Simulation summary

compound	system	method	remark	result
Mn at the Ir(111)/TaN(0001) coincidence interface with N-terminated WC-type TaN	most favourable interstitial site, a single solute atom per 1.02 nm², 16:13 in-plane cell ratio, misoriented by 13.9°, TaN strained 2.7%/2.7%	r²SCAN	not checked against measurements; an idealized interface, with no sites tried inside the TaN	segregation energy ΔE_seg from a bulk Ir substitutional site (negative if bound) -0.88 eV
amorphous mixed oxide of indium, gallium and zinc in the atomic proportions 5:1:3	H atom (neighbours Zn at 1.66 Å (which has 3 O), Zn at 1.77 Å (4 O); nearest O at 2.76 and 2.82 Å) at an O vacancy holding one H (charge -1; as H on metal; the missing O was bonded to 2 In and 2 Zn; nearest metals Zn at 1.7 Å, Zn at 2.0 Å, In at 2.3 Å, In at 2.4 Å and Ga at 3.5 Å)	r²SCAN	such values missed their lab check, which had only other elements; a learned potential made the glass; it may ionize in a larger cell; metals trap two of the electrons, and in HSE06 such forms are almost never as stable as charge +1	²H C_Q 0.060 MHz; EFG asymmetry parameter η 0.35